Simulation summary

At the DFT-r2SCAN level, AgLa<sub>5</sub>S<sub>8</sub> in I-4, No. 82 shows an electron band mass of 0.81 m₀.
At the DFT-r2SCAN level, La2WO6 in C2/m (remark: doubtful) shows a hole effective mass (harmonic mean over directions) of 2.522 m₀.
According to DFT (LDA), Ba2CoPO6 in Fm-3m (no spin) (remark: doubtful: it includes the strain energy of another functional's geometry) has a total energy with respect to the ferromagnetically initialised solution of 605.3 meV per Co atom.
At the DFT-r2SCAN level, YZrTiNi9 in R3m (+2% biaxial strain in the (0001) plane) shows an average DOS within approximately ±0.4 eV of the Fermi level of 1.048 states/eV per atom, a ΔE vs. the undeformed cell of 10.41 meV per atom and an average in-plane stress (tensile positive) of 6.078 GPa.